amorphous Nb2O5, one H2 molecule, at one cell's lowest site, centred 2.59 Å from the nearest atom of the undisturbed glass, closest contact H to O 2.38 Å, at rest by r²SCAN+rVV10 (remark: a learned potential made the glass) => QTAIM charge of the molecule 0.00 e, bond distance within the molecule 0.746 Å, maximum atomic displacement of the glass 0.07 Å, glass-network distortion energy ΔE_dist 0.02 eV
hydrogenated amorphous silicon carbonitride (SiCN:H) with 21% H (modelled as Si46N32C26H28), one N2 molecule, at one cell's bottleneck, in a ring of 8 Si, 4 C and 4 N atoms, centred 1.53 Å from the nearest atom of the undisturbed glass, closest contact N to H 1.92 Å, at the transition state by r²SCAN+rVV10 (remark: the glass is a bond-switching model; for the intact gas, which may also react with the glass) => QTAIM charge of the molecule -0.13 e, bond distance within the molecule 1.118 Å, maximum atomic displacement of the glass 0.51 Å, glass-network distortion energy ΔE_dist 0.66 eV
amorphous InGaZnO4, one H2O molecule, at one cell's lowest site, centred 2.09 Å from the nearest atom of the undisturbed glass, closest contact H to O 1.45 Å, at rest by r²SCAN+rVV10 (remark: a learned potential made the glass; for the intact gas, which may also react with the glass) => QTAIM charge of the molecule -0.02 e, longest intramolecular bond length 1.017 Å, maximum atomic displacement of the glass 0.45 Å, glass-network distortion energy ΔE_dist 0.61 eV
hydrogenated amorphous silicon carbide (SiC:H) with 42% H (modelled as Si40C44H60), one N2 molecule, at one cell's lowest site, centred 2.46 Å from the nearest atom of the undisturbed glass, closest contact N to H 2.40 Å, at rest by r²SCAN+rVV10 (remark: the glass is a bond-switching model) => QTAIM charge of the molecule -0.03 e, bond distance within the molecule 1.113 Å, maximum atomic displacement of the glass 0.13 Å, glass-network distortion energy ΔE_dist 0.02 eV
SiO2 in the amorphous state, one H2 molecule, TS geometry at one supercell's bottleneck, ringed by 7 Si and 7 O atoms and centred 2.27 Å from the nearest atom of the empty host, with a closest H–O contact of 2.11 Å by r²SCAN+rVV10 (remark: a learned potential made the glass) => QTAIM charge of the molecule 0.00 e, bond distance within the molecule 0.737 Å, maximum atomic displacement of the glass 0.18 Å, glass-network distortion energy ΔE_dist 0.09 eV
amorphous Si42C10O64 cell representing H-free SiOC with 9 at.% C, one N2 molecule, most stable site in a single supercell, center 3.24 Å from the nearest unperturbed host atom, shortest guest–host distance d(N–O) = 3.20 Å, static by r²SCAN+rVV10 (remark: the glass is a bond-switching model; for the intact gas, which may also react with the glass) => QTAIM charge of the molecule 0.00 e, bond distance within the molecule 1.112 Å, maximum atomic displacement of the glass 0.02 Å, glass-network distortion energy ΔE_dist 0.00 eV
a-SiN:H ([H] = 20 at.%, cell composition Si44N62H26), one H2O molecule, most stable site in a single supercell, center 2.05 Å from the nearest unperturbed host atom, shortest guest–host distance d(H–N) = 1.86 Å, static by r²SCAN+rVV10 (remark: the glass is a bond-switching model; for the intact gas, which may also react with the glass) => QTAIM charge of the molecule -0.05 e, longest intramolecular bond length 0.983 Å, maximum atomic displacement of the glass 0.30 Å, glass-network distortion energy ΔE_dist 0.10 eV
phosphosilicate glass (P/Si molar ratio 0.125, simulated as Si32P4O74), one triplet O2 molecule, at one cell's bottleneck, in a ring of 9 Si, 1 P and 10 O atoms, centred 2.18 Å from the nearest atom of the undisturbed glass, closest contact O to O 2.55 Å, at the transition state by r²SCAN+rVV10 (remark: the glass is a bond-switching model; the search can miss sites where the gas takes an electron or reacts) => QTAIM charge of the molecule -0.05 e, on-molecule spin as a fraction of the free-molecule spin (S/S_free) 0.98, bond distance within the molecule 1.225 Å, maximum atomic displacement of the glass 0.48 Å, glass-network distortion energy ΔE_dist 0.29 eV
amorphous SiOₓ with x = 1.5 (modelled as Si44O66), one H2O molecule, at one cell's bottleneck, in a ring of 7 Si and 5 O atoms, centred 2.29 Å from the nearest atom of the undisturbed glass, closest contact H to O 1.67 Å, at the transition state by r²SCAN+rVV10 (remark: the glass is a bond-switching model) => QTAIM charge of the molecule -0.01 e, longest intramolecular bond length 0.971 Å, maximum atomic displacement of the glass 0.38 Å, glass-network distortion energy ΔE_dist 0.43 eV
organosilicate glass (SiCOH) with CH3/Si = 1 (Si22C22O33H66 model), one NH3 molecule, TS at the bottleneck of a single cell, center 1.79 Å from the nearest atom of the guest-free glass, closest contact d(H···H) = 2.21 Å by r²SCAN+rVV10 (remark: the glass is a bond-switching model; what the saddle joins is unconfirmed; the barrier is only a lower bound for its path; a lower path may be missing) => QTAIM charge of the molecule 0.00 e, longest intramolecular bond length 1.020 Å, maximum atomic displacement of the glass 1.43 Å, glass-network distortion energy ΔE_dist 0.30 eV
Zr2Al2O7 in the amorphous state, one H2O molecule, most stable site in a single supercell, center 1.93 Å from the nearest unperturbed host atom, shortest guest–host distance d(H–O) = 1.76 Å, static by r²SCAN+rVV10 (remark: a learned potential made the glass; for the intact gas, which may also react with the glass) => QTAIM charge of the molecule -0.04 e, longest intramolecular bond length 1.005 Å, maximum atomic displacement of the glass 0.55 Å, glass-network distortion energy ΔE_dist 0.84 eV
organosilica glass (SiCOH) with Si:CH3 = 3:2 (model composition Si27C18O45H54), one H2 molecule, TS geometry at one supercell's bottleneck, ringed by 11 Si and 11 O atoms and centred 1.8 Å from the nearest atom of the empty host, with a closest H–O contact of 2.29 Å by r²SCAN+rVV10 (remark: the glass is a bond-switching model; the top is approximate, as no saddle converged) => QTAIM charge of the molecule 0.00 e, bond distance within the molecule 0.740 Å, maximum atomic displacement of the glass 0.66 Å, glass-network distortion energy ΔE_dist 0.17 eV